- CsK2CoO2 (I4/mmm), Rb substituting for Cs, 1 in 5: DFT (PBEsol) energy of substitution 0.10 eV
- tetragonal Zr2IrCo (P4/mmm), Sc_Zr, 1 in 16: r2SCAN meta-GGA (remark: not the ground state) energy of substitution -0.34 eV